* monoclinic MgCdZn₂SeTe₃ (space group Pm): r²SCAN+rVV10 (remark: doubtful: it includes the strain energy of another functional's geometry) ΔH_f -0.69 eV/atom
* LaZn2Pt3 (space group Cmmm): r²SCAN (remark: doubtful: it includes the strain energy of another functional's geometry) ΔH_f -0.87 eV/atom
* trigonal sodium tellurate(IV) (space group P321): MACE-MPA-0+D3(BJ) (machine-learned potential) ΔH_f -1.66 eV/atom [expt.: Na2TeO3 (P21/c): formation enthalpy = -1003 kJ/mol]
* Na2MnTa3O8 (space group R3m): GGA-PBEsol ΔH_f -2.28 eV/atom
* monoclinic Hf₃SSe₃Te₂ (space group Cm): LDA (remark: doubtful: it includes the strain energy of another functional's geometry) ΔH_f -1.24 eV/atom
* rhombohedral Al₄P₂AsSb (space group R3m): r²SCAN+D3(BJ) (remark: doubtful: it includes the strain energy of another functional's geometry) ΔH_f -0.50 eV/atom
* orthorhombic MoGeSi (space group Fdd2): r²SCAN ΔH_f -0.15 eV/atom
* LaB2C2 (space group P4/mbm): GGA-PBEsol (remark: doubtful: it includes the strain energy of another functional's geometry) ΔH_f -0.43 eV/atom
* tetragonal TiGeO₄ (space group I4₁/a): MS2 (remark: doubtful: it includes the strain energy of another functional's geometry) ΔH_f -2.32 eV/atom
* NbWSe4 (space group C2/m), sheet, 1 layer: PBE+D3(BJ) ΔH_f -0.57 eV/atom
* In3GaAs2Sb2 (space group Pm): SevenNet-l3i5 (machine-learned potential) ΔH_f 0.00 eV/atom
* Rb₂AgInCl₆ double perovskite: GGA-PBEsol ΔH_f -1.39 eV/atom
* monoclinic H₄SnN₂F₂ (space group C2/m), isolated sheet, thickness 1 layer: r²SCAN (remark: doubtful: it includes the strain energy of another functional's geometry) ΔH_f -1.06 eV/atom
* orthorhombic Tl₂SeS (space group Ima2): GGA-PBEsol ΔH_f -0.23 eV/atom
* tetragonal Co₂PtAl (space group I4/mmm): PET-OMat-S (machine-learned potential) ΔH_f -0.36 eV/atom
* trigonal HfSiC₂ (space group P3m1): GGA-PBE ΔH_f -0.11 eV/atom